crystal & space group & system & theory & remark & result \\
\hline
surface decomposition of MoOI$_{4}$* to MoI$_{4}$* + O* on the Si termination of tetragonal-phase MoSi$_{2}$(112) & - & - & rev-vdW-DF2 & this method puts whole depositions too far uphill; the surface itself rearranges & reaction energy (each species adsorbed separately) -0.19 eV \\
hydroxylated m-HfO$_{2}$($\bar{1}$11) slab with 2.3 singly coordinated and 2.3 bridge-bonded OH groups per nm² of surface & - & O atom (bonded to H and C; donating an H bond to O) of intact adsorbed HCOOH, θ = 0.76 nm⁻² & r2SCAN ΔSCF on r2SCAN+rVV10 geometries & its lab check passed, but had no case like this; at best metastable, as a reacted form is lower & core-level O 1s binding energy (from the vacuum level of the adsorbate-free surface, calibrated to one measured line) 539.00 eV; core-level O 1s binding-energy shift (relative to the substrate's own line) 3.80 eV; initial-state part of the O 1s shift (relative to the substrate's own line) 2.17 eV; final-state (screening) part of the O 1s shift (relative to the substrate's own line) 1.63 eV \\
one tungsten atom incorporated on the aluminum sublattice of Al$_{3}$Sc at 2.5 Å below the Al/Sc-terminated (111) face & - & - & rev-vdW-DF2 & - & height of W above the clean surface's top atoms -2.51 Å; displacement of W from the lattice site 0.00 Å; distance from W to the nearest Al 2.81 Å; distance from W to the nearest Sc 2.83 Å; Bader charge of W -1.66 e; largest displacement of a host atom 0.14 Å \\
orthorhombic Ru$_{2}$Si & Pnma & antisite Si on the Ru sublattice, Ru site, Wyckoff 4c, nearest neighbor Si, d$_{NN}$ = 2.45 Å & RPBE + defect scattering theory & not checked against measurements & residual resistivity in the dilute limit (averaged over directions) 51.8 μΩ cm per at.% \\
amorphous SiO$_{2}$ surface with Si-CH$_{3}$ species at an areal density of 4.1 nm⁻² & - & C atom (in C5H2F6O2; bonded to O and 2 C, and to C of the surface) of reacted hexafluoroacetylacetone (enol) (turned into C6H5F6O2 (with CH3 from the slab, on Si)), θ = 0.69 nm⁻² & r2SCAN+rVV10 & one small patch, and a learned potential made the glass; other products may be lower & bond length C-O 1.42 Å; shortest bond length C-C 1.50 Å; longest bond length C-C 1.53 Å; bond length C-C (to the surface) 1.53 Å; height above the adsorbate-free surface's top heavy atom 0.1 Å \\
otherwise H-covered Si(001)-2×1 with rebonded SB steps & - & reaction SiH4(g) → SiH3* + H* (dissociative adsorption; SiH3 goes to the Ge atom and H to the Si atom) at two neighbouring rebonded atoms at a step's foot (bare Si and bare Ge), 4.73 nm² cell & r2SCAN+rVV10 & - & Si-Ge distance at the transition state (a bond that the reaction forms) 3.14 Å; H-Si distance at the transition state (a bond that the reaction forms) 1.80 Å; Si-H distance at the transition state (a bond that the reaction breaks) 1.62 Å; lower bound on the transition state's imaginary frequency 75 cm-1 \\
the aqueous conversion of [SiO2F(OH)]²⁻ (tetrahedral, singlet) to [SiF(OH)5]²⁻ (octahedral, singlet) & - & balanced by liquid water & LC-ωPBE-D3(BJ)/SMD//B3LYP-D4 with no outer waters & not checked against measurements & standard Gibbs energy change at 25 °C 31.6 kJ/mol \\
m-ZrO$_{2}$(001) on a-SiO$_{2}$ & - & Zr atom (bonded to 7 O at 2.07 to 2.35 Å; 6.3 Å into the monoclinic ZrO2 from the interface) in a stack & HSE06 ΔSCF & atoms' shifts narrowly missed their lab check; one small model of the interface & core-level Zr 3d binding-energy shift (relative to the mean line inside the monoclinic ZrO2) 0.00 eV \\
gaseous Zn(OMe) & - & name: methoxozinc & ωB97M-V//ωB97X-D3(BJ) & - & Zn 4s share of the extra electron's orbital in the relaxed anion 65 %; O 2p share of the extra electron's orbital in the relaxed anion 19 %; share of the extra electron's orbital in the relaxed anion that lies outside the free atoms' occupied shells 10 %; root-mean-square radius of the extra electron's orbital in the relaxed anion 2.1 Å \\
CHC(CF$_{3}$)O on Rh(111) & - & - & rev-vdW-DF2 & - & shortest bond from adsorbate C to surface Rh 2.01 Å; shortest bond from adsorbate O to surface Rh 2.03 Å; C-H bond length within the adsorbate 1.11 Å; longest C-C bond length within the adsorbate 1.53 Å; C-O bond length within the adsorbate 1.32 Å; C-F bond length within the adsorbate 1.35 Å \\
[Al(H$_{2}$O)$_{6}$]^3+ + C$_{6}$H$_{15}$NO$_{3}$ <=> [Al(C$_{6}$H$_{16}$NO$_{3}$)(OH)(H$_{2}$O)$_{4}$]^3+ + H$_{2}$O (aqueous) & - & ligand, in any protonation state: triethanolamine & ωB97M-V/C-PCM//B3LYP-D4 with no outer waters & the same calculation in ωB97M-V/SMD missed its lab check & log10 of the binding constant at 25 °C 14.5 \\
gaseous OsI2⁺ & - & sextet, cation of: osmium diiodide & B2GP-PLYP-D3(BJ)//ωB97X-D3(BJ) & - & electronic energy of the quartet relative to the sextet 0.11 eV \\